Computed values

formula, space group, system, functional, result
Ba2LaS3, P-3m1, on the lattice of Ca2LaS3, PET-OMat-S (machine-learned potential), lowest optical phonon at the zone centre (negative if imaginary) 109.8 cm⁻¹
AgInSnTe4, I-4, -, DFT (r2SCAN), lowest optical phonon at the zone centre (negative if imaginary) 40.39 cm⁻¹; mean lattice thermal conductivity at 300 K 1.962 W/(m K); lattice thermal conductivity across the c axis at 300 K 1.899 W/(m K); lattice thermal conductivity along the c axis at 300 K 2.087 W/(m K); mean lattice thermal conductivity at 300 K with a single isotope of each element 1.979 W/(m K)
In2MnZnF6, Fm-3m, -, LDA+U, lowest optical phonon at the zone centre (negative if imaginary) -39.11 cm⁻¹
Be2Zn3CdSe2Te4, C2, -, hybrid DFT (HSE06), lowest optical phonon at the zone centre (negative if imaginary) 47.59 cm⁻¹
LuSbI6, C2, -, SevenNet-0+D3(BJ) (machine-learned potential), lowest optical phonon at the zone centre (negative if imaginary) 30.97 cm⁻¹
K2Na2GeO4, C2/m, on the lattice of K2Na2SnO4, DFT (r2SCAN), lowest optical phonon at the zone centre (negative if imaginary) -251.9 cm⁻¹
Cd4S2SeTe, I-4, -, PET-MAD-S 1.6 (machine-learned potential), lowest optical phonon at the zone centre (negative if imaginary) 41.96 cm⁻¹; mean lattice thermal conductivity at 300 K 4.389 W/(m K); lattice thermal conductivity across the c axis at 300 K 4.346 W/(m K); lattice thermal conductivity along the c axis at 300 K 4.477 W/(m K); mean lattice thermal conductivity at 300 K with a single isotope of each element 4.445 W/(m K)
CsGaAsH, P3m1, -, DFT (PBEsol), lowest optical phonon at the zone centre (negative if imaginary) 66.79 cm⁻¹